Simulation summary

rev-vdW-DF2 gives Rh(CH3)F5* + H* -> RhF5* + CH4* on Rh (111) (remark: this method puts whole depositions too far uphill) a reaction energy E_rxn, non-interacting separate adsorbates of -0.55 eV.
rev-vdW-DF2//r2SCAN+rVV10 predicts that the reaction Mo(PhEt)2 → C16H19Mo* + H* (by C-H scission; Mo(PhEt)2 = bis(ethylbenzene)molybdenum) at a full inhibitor layer of acetic acid (bound by AcOH → C2H3O2* + ½ H2; 7.4 per nm²), less one molecule per cell, on clean (110) surface of tungsten (A = 1.48 nm² per cell) (remark: not checked against measurements) has an adsorbed-product state energy with respect to the isolated reactants of 1.29 eV.